compound	system	theory	remark	result
low-cristobalite SiO₂(101) (single-silanol coverage: 4.9 nm⁻²)	band of the C-C stretch of CH bonded to two C (mixed with the skeletal bend at CH bonded to two C; bend of CH bonded to two C; the 4th highest in wavenumber of 4 such; one mode per cell) at the reacting site after the step O-H* + SiPh(OMe)3 → O-SiPh(OMe)2* + MeOH, 1.6 nm² surface cell	rev-vdW-DF2	the product may have lower forms	mean bond length ⟨r⟩ of the stretching bonds 1.397 Å
H-terminated Si(001)-(2×1)	band of the Si-H stretch of SiH bonded to three Si (2 modes per cell) at the reacting site after the step H* + H* → H2(g) (with one atom from each of two neighbouring top atoms that aren't dimerised (SiH-H and SiH-H); each site atom also has an outer H), 2.4 nm² surface cell	rev-vdW-DF2	the product may have lower forms	mean bond length ⟨r⟩ of the stretching bonds 1.505 Å
(111)-oriented Ge with H surface termination	band of the antisymmetric As-H stretch of AsH2 bonded to Ge (one mode per cell) at the reacting site after the step AsH3(g) + H* → AsH2* + H2(g) (at a surface Ge atom), 1.2 nm² surface cell	rev-vdW-DF2	the product may have lower forms	mean bond length ⟨r⟩ of the stretching bonds 1.538 Å
amorphous Al₂O₃ surface model (OH coverage = 7.2 nm⁻²)	band of the O-H stretch of OH bonded to two Al (the 3rd highest in wavenumber of 3 such; one mode per cell), 1.1 nm² surface cell	r²SCAN+rVV10	one small patch, and a learned potential made the glass	mean bond length ⟨r⟩ of the stretching bonds 0.976 Å; Cartesian IFC between the bonded atoms in the bond direction 42.9 eV/Å²
β-Si₃N₄(0001) covered with NH₂ (6.0 nm⁻²) and NH (6.0 nm⁻²)	band of the symmetric N-H stretch of weakly hydrogen-bonded NH2 bonded to Si (5 modes per cell) at the reacting site before the step Mo(CO)6 → Mo(CO)5* + CO, 1.5 nm² surface cell	PBEsol	-	mean bond length ⟨r⟩ of the stretching bonds 1.023 Å
AlN(10-10), with one NH2 on each top Al and one H on each top N	band of the Mo-O stretch of O bonded to Mo (mixed with the bend of NH bonded to Al and Mo; the higher in wavenumber of 2 such; one mode per cell) at the reacting site after the step N-H* + MoO2Cl2 → N-MoO2Cl* + HCl, 0.9 nm² cell	r²SCAN+rVV10	the product may have lower forms	mean bond length ⟨r⟩ of the stretching bonds 1.694 Å; Cartesian IFC between the bonded atoms in the bond direction 47.7 eV/Å²; portion of the band attributable to the stated motion 62 %